{"formula": "monoclinic MgZn3O4", "sg": "Cm", "case": "(010) facet, 8.1-Å-thick slab", "xc": "RPBE", "remark": "doubtful: it includes the strain energy of another functional's geometry", "surface formation energy [J/m²]": 1.13}
{"formula": "tetragonal CoCuAl", "sg": "I4mm", "case": "(100) facet, 5.7-Å-thick slab", "xc": "r²SCAN", "remark": "doubtful: it includes the strain energy of another functional's geometry", "surface formation energy [J/m²]": 2.31}
{"formula": "NbWGe2Si2", "sg": "Cm", "case": "(010) surface, 4.9 Å film", "xc": "PET-OMAD-S (machine-learned potential)", "surface formation energy [J/m²]": 2.19}
{"formula": "trigonal Sc2AlN3", "sg": "P-3m1", "case": "(10-10) facet, 10.8-Å-thick slab", "xc": "SevenNet-0 (machine-learned potential)", "surface formation energy [J/m²]": 2.54}
{"formula": "hexagonal AuAg", "sg": "P-6m2", "case": "(11-20) facet, 8.7-Å-thick slab", "xc": "PBE", "surface formation energy [J/m²]": 0.88}
{"formula": "CsCl-type KI", "case": "(110) facet, 15.4-Å-thick slab", "xc": "PBE", "surface formation energy [J/m²]": 0.12, "lab value": "KI (Fm-3m): surface energy = 0.139 J/m² ((001) face, extrapolated to 0 K, cleavage or contact angle)"}
{"formula": "alpha-CsCl", "case": "(110) facet, 11.2-Å-thick slab", "xc": "PET-OMAD-S (machine-learned potential)", "surface formation energy [J/m²]": 0.16}
{"formula": "tetragonal NbN", "sg": "I41md", "case": "(110) facet, 17.5-Å-thick slab", "xc": "MACE-MPA-0+D3(BJ) (machine-learned potential)", "surface formation energy [J/m²]": 3.33}
{"formula": "tetragonal AgCuO", "sg": "P4322", "case": "(100) facet, 8.8-Å-thick slab", "xc": "optB88-vdW", "surface formation energy [J/m²]": 0.98}
{"formula": "tetragonal PtS", "sg": "P42/mmc", "case": "(101) facet, 12.1-Å-thick slab", "xc": "PBEsol", "surface formation energy [J/m²]": 0.90}
{"formula": "rhombohedral In2PAs", "sg": "R3m", "case": "(11-20) facet, 6.4-Å-thick slab", "xc": "PBE", "surface formation energy [J/m²]": 0.54}
{"formula": "Ta2AsP", "sg": "Imm2", "case": "(100) surface, 10.1 Å film", "xc": "PET-MAD-S 1.6 (machine-learned potential)", "surface formation energy [J/m²]": 2.54}